DFT results

With vdW-DF2, we obtain for TaNi₄Ga(010) (space group C2/m, #12) (11.7 Å thick) (remark: doubtful: it includes the strain energy of another functional's geometry) a surface energy of 1.72 J/m².
Calculations on Zr₂Ni₄ZnAl(101̄0) (space group P3̄m1, #164) (14.1 Å thick) with SevenNet-l3i5 (machine-learned potential) yield a surface energy of 2.01 J/m².
Calculations on BaAg₂SiSe₂Te₂(110) (space group Fmm2, #42) (3.6 Å thick) with rMS-RPBEl (remark: doubtful: it includes the strain energy of another functional's geometry) yield a surface energy of 0.10 J/m².
With r²SCAN, we obtain for MgPtPdAl(110) (space group F4̄3m, #216) (17.4 Å thick) a surface energy of 1.24 J/m².
Calculations on Y₆RuGa₂(101̄0) (space group P6̄2m, #189) (20.0 Å thick) with PBEsol yield a surface energy of 1.13 J/m².
Calculations on NiAl₄(110) (space group I4/mmm, #139) (3.9 Å thick) with r²SCAN yield a surface energy of 1.47 J/m².
With LDA, we obtain for Ir₅CuAl₄(110) (space group P4/mmm, #123) (4.2 Å thick) (remark: doubtful: it includes the strain energy of another functional's geometry) a surface energy of 2.85 J/m².
With HSE06, we obtain for Cs₂PtF₄Cl₂(100) (space group I4/mmm, #139) (7.0 Å thick) a surface energy of 0.13 J/m².
With SOGGA, we obtain for Pt₃Ag₂(101̄1) (space group P3̄m1, #164) (9.4 Å thick) (remark: doubtful: it includes the strain energy of another functional's geometry) a surface energy of 1.88 J/m².
With r²SCAN, we obtain for the (010) surface of Sr2ZnGeN (space group P21/m) (7.5 Å film) a surface energy of 0.99 J/m².
Calculations on CsTlCu₂Cl₄(100) (space group I222, #23) (11.1 Å thick) with PBEsol yield a surface energy of 0.08 J/m².
With MACE-MPA-0 (machine-learned potential), we obtain for the (110) surface of Ni2AgCuIn8 (space group P422) (4.6 Å film) a surface energy of 0.52 J/m².
Calculations on the (001) surface of CaGa2Al (space group Pnma) (11.2 Å film) with PBEsol yield a surface energy of 0.94 J/m².
Calculations on CuFe₂S₃(010) (space group Pnma, #62) (9.6 Å thick) with PET-OMAD-S (machine-learned potential) yield a surface energy of 0.82 J/m².
With r²SCAN, we obtain for Z-phase TaCrN(100) (space group P4/nmm, #129) (4.5 Å thick) (remark: doubtful: it includes the strain energy of another functional's geometry) a surface energy of 2.98 J/m².
With HISS, we obtain for the (101) surface of Ta4IrCo (space group P4/mcc) (9.8 Å film) (remark: doubtful: it includes the strain energy of another functional's geometry) a surface energy of 3.01 J/m².
With r²SCAN, we obtain for the (11-20) surface of ScPbIO6 (space group P312) (8.1 Å film) a surface energy of 1.07 J/m².
With PBEsol, we obtain for ordered CdS₀.₅Se₀.₅(010) (space group Pmmn, #59) (11.0 Å thick) a surface energy of 0.33 J/m².
With r²SCAN, we obtain for Nb₂Rh(100) (space group I4/mcm, #140) (12.4 Å thick) a surface energy of 2.50 J/m².
With HSE06, we obtain for Co₂Ge(100) (space group Pnma, #62) (7.4 Å thick) (remark: doubtful: it includes the strain energy of another functional's geometry) a surface energy of 0.88 J/m².
Calculations on PdSn(112̄0) (space group P6₃/mmc, #194) (8.1 Å thick) with r²SCAN yield a surface energy of 1.10 J/m².
With PET-OMAD-S (machine-learned potential), we obtain for Rb₂PdH₄(100) (space group I4/mmm, #139) (15.0 Å thick) a surface energy of 0.22 J/m².
Calculations on Mg₂ZnTe₃(010) (space group Cc, #9) (20.1 Å thick) with PBEsol yield a surface energy of 0.34 J/m².
With MACE-MPA-0 (machine-learned potential), we obtain for CaRu₄Ge₆(001) (space group I4̄2m, #121) (9.1 Å thick) a surface energy of 1.29 J/m².
Calculations on TiRhAs(101̄0) (space group P6̄2m, #189) (22.3 Å thick) with r²SCAN yield a surface energy of 1.99 J/m².
Calculations on U₂RhC₂(001) (space group I4/mmm, #139) (18.5 Å thick) with PBEsol+SOC (remark: doubtful) yield a surface energy of 2.30 J/m².
Calculations on Ta₈Ru(110) (space group I4/mmm, #139) (13.8 Å thick) with r2SCAN+SOC (remark: doubtful: it includes the strain energy of another functional's geometry) yield a surface energy of 2.77 J/m².
Calculations on the (010) surface of SrBiO2Cl (space group P21/m) (6.3 Å film) with r2SCAN+D4 yield a surface energy of 0.65 J/m².
With HSE06, we obtain for UBiTe(100) (space group P4/nmm, #129) (6.5 Å thick) (remark: doubtful: it includes the strain energy of another functional's geometry) a surface energy of 0.76 J/m².
With PET-OMat-S (machine-learned potential), we obtain for the (100) surface of RhCo2 (space group P4/nmm) (3.9 Å film) a surface energy of 2.38 J/m².
Calculations on L21 MnCu₂In(110) (6.5 Å thick) with r²SCAN yield a surface energy of 1.22 J/m².
With PBEsol, we obtain for RuNi(112̄0) (space group P3m1, #156) (6.6 Å thick) a surface energy of 3.09 J/m².